Calculated properties

TPSS gives Al4Zr2C5 in #166 a D(E) averaged from about 0.4 eV below to about 0.4 eV above E_F of 0.171 states/eV per atom.
PBE+D3 predicts that Cu8SbAs3 in #38 has a D(E) averaged from about 0.4 eV below to about 0.4 eV above E_F of 0.333 states/eV per atom.
DFT-PBE predicts that CsCr2O6 in #227 (cell parameters taken from CsMo2O6) has a D(E) averaged from about 0.4 eV below to about 0.4 eV above E_F of 0.466 states/eV per atom, a spin polarization near the Fermi level of 84.27 % and a largest atomic spin magnetic moment of 0.727 Bohr magnetons.
DFT-PBE predicts that Ni in Fm-3m (no spin) (remark: doubtful) has a D(E) averaged from about 0.4 eV below to about 0.4 eV above E_F of 2.061 states/eV per atom.
DFT-PBE gives W2TiRuO8 in #10 ((001)-plane biaxial strain: +1%) a D(E) averaged from about 0.4 eV below to about 0.4 eV above E_F of 0.463 states/eV per atom, an E(ε) − E(0) of 1.578 meV/atom and a mean in-plane stress (negative in compression) of 2.479 GPa.
RPBE gives Chevrel phase Mo6InS8 ((0001)-plane biaxial strain: -0.75%) (remark: doubtful) a D(E) averaged from about 0.4 eV below to about 0.4 eV above E_F of 0.522 states/eV per atom.
rev-vdW-DF2 predicts that LiMg6MnO8 in P4/mmm (+2% biaxial strain in the (100) plane) has a D(E) averaged from about 0.4 eV below to about 0.4 eV above E_F of 0.049 states/eV per atom and a largest atomic spin magnetic moment of 3.610 Bohr magnetons.
DFT-PBEsol predicts that Ni5Ge3 in #15 ([001] axis strained uniaxially by -2%) has a D(E) averaged from about 0.4 eV below to about 0.4 eV above E_F of 0.524 states/eV per atom, an E(ε) − E(0) of 2.721 meV/atom and a stress along the uniaxial loading direction (positive for tension) of -3.573 GPa.
DFT-PBE predicts that Hf3ZrN2 in #38 has a D(E) averaged from about 0.4 eV below to about 0.4 eV above E_F of 0.440 states/eV per atom.
RPBE predicts that Mo3ReS4Se4 in #156 ((0001)-plane biaxial strain: +1%) (remark: doubtful) has a D(E) averaged from about 0.4 eV below to about 0.4 eV above E_F of 0.278 states/eV per atom.
DFT (LDA) gives MgNiCr4O8 in #216 ((111)-plane biaxial strain: +2.4%) (remark: doubtful) a D(E) averaged from about 0.4 eV below to about 0.4 eV above E_F of 0.610 states/eV per atom and a spin polarization near the Fermi level of 15.38 %.
DFT-PBE predicts that Co7FeNi8 in #69 has a D(E) averaged from about 0.4 eV below to about 0.4 eV above E_F of 1.114 states/eV per atom, a spin polarization near the Fermi level of -67.77 % and a largest atomic spin magnetic moment of 2.756 Bohr magnetons.